First-principles data

Ge2Sb2Se5 (Cm)
functional: revTPSS
remark: doubtful: it includes the strain energy of another functional's geometry
ΔHf: -0.24 eV per atom